Calculated properties

the Mn₃Co₂ (100) surface (C2/m, no. 12) (8.2 Å film) was studied in MEAM (force field), where its surface energy equals 1.73 J/m2.
the K₂SnBr₄ (100) surface (C2/m, no. 12) (6.2 Å film) was studied in DFT-PBEsol, where its surface energy equals 0.15 J/m2.
In the lab, Ta (Im-3m) shows a mean surface energy of 2.5 J/m² (solid-vapor, at the melting point). The (0001) surface of Ta (P63/mmc) (13.7 Å film) was studied in DFT-HSE06 (remark: doubtful: it includes the strain energy of another functional's geometry), where its surface energy equals 3.78 J/m2.
Within DFT-r2SCAN, the (001) surface of BaPtGa (P213) (6.8 Å film) is found to have a surface energy of 0.81 J/m2.
Within MACE-MPA-0 (machine-learned potential), the WSb₂S (010) surface (C2/m, no. 12) (6.4 Å film) is found to have a surface energy of 0.46 J/m2.
Within DFT-HSE06, the MgCd₄O₅ (100) surface (I4̄, no. 82) (3.9 Å film) (remark: doubtful: it includes the strain energy of another functional's geometry) is found to have a surface energy of 1.33 J/m2.
Within DFT-PBEsol, the (100) surface of SrMg2PtIn (I4mm) (10.9 Å film) is found to have a surface energy of 0.85 J/m2.
Within DFT-r2SCAN, the RhNi₄Al₅ (110) surface (P4/mmm, no. 123) (8.2 Å film) is found to have a surface energy of 1.80 J/m2.
the MgCuP (112̄0) surface (P6₃mc, no. 186) (7.9 Å film) was studied in DFT (LDA) (remark: doubtful: it includes the strain energy of another functional's geometry), where its surface energy equals 1.11 J/m2.
Within PET-OMat-S (machine-learned potential), the TiPd₂In (101̄0) surface (P6₃/mmc, no. 194) (11.4 Å film) is found to have a surface energy of 1.45 J/m2.
the ZrNbNiSi₂ (100) surface (C2/m, no. 12) (8.7 Å film) was studied in r²SCAN-L (remark: doubtful: it includes the strain energy of another functional's geometry), where its surface energy equals 2.47 J/m2.
Within vdW-DF2, the HfMoGe (100) surface (Pnma, no. 62) (3.5 Å film) (remark: doubtful: it includes the strain energy of another functional's geometry) is found to have a surface energy of 1.99 J/m2.